1. Ni4Co2Zr [I4/mmm, no. 139], (101) surface plane, 3.7 Å thick: PBEsol surface energy 2.63 J/m²
2. SrMnZrN3 [P21/m], (001) surface, 14.6 Å film: vdW-DF2 theoretical band gap 0.00 eV
3. 2H-barium nickel trioxide, tantalum substituting for nickel, 1 of 6 replaced: EV93 net spin moment of the cell 0.999 μB, largest spin moment on one atom 0.348 μB
4. LiNbO3-type zinc metagermanate [R3c, no. 161]: rigid-ion Morse (force field) shear modulus (Hill average) 123.2 GPa, Young's modulus (Hill average) 314.8 GPa, elastic constant C11 419.1 GPa, elastic constant C12 155.4 GPa, elastic constant C13 140.9 GPa, elastic constant C33 413.0 GPa
5. La5B2N4O2 [P-1], neutral B vacancy, 26-atom cell, from the pure elements: LDA (remark: doubtful: it includes the strain energy of another functional's geometry) formation energy 3.52 eV
6. Rh2SmB2C [I4/mmm, no. 139]: PBEsol theoretical band gap 0.00 eV
7. hexagonal CoMnGe [P63/mmc, no. 194], vanadium substituting for manganese, 1 of 12 replaced: r2SCAN lattice constant a 4.070 Å, lattice constant c 5.301 Å, mean distance from the doped site to its 14 nearest neighbours 2.689 Å, change in volume per atom -0.364 %
8. Al5CuCo4 [P4/mmm, no. 123], (110) surface plane, 8.0 Å thick: HSE12s (remark: doubtful: it includes the strain energy of another functional's geometry) surface energy 2.20 J/m²
9. AgNiPt2 [R-3m, no. 166]: r²SCAN+rVV10 magnetic moment 0.38 μB per atom
10. ULi2Te3 [C2/m, no. 12], (010) surface plane, 6.4 Å thick: r²SCAN+SOC (remark: doubtful: it includes the strain energy of another functional's geometry) surface energy 0.80 J/m²
11. GaNaAs [C2/m, no. 12], (001) surface plane, 21.3 Å thick: HISS electron affinity 2.09 eV
12. CdCu2GeTe4 [I-42m, no. 121], bismuth substituting for tellurium, 1 of 16 replaced: r2SCAN lattice constant a 6.173 Å, lattice constant c 12.08 Å, mean distance from the doped site to its 4 nearest neighbours 2.717 Å, change in volume per atom 0.376 %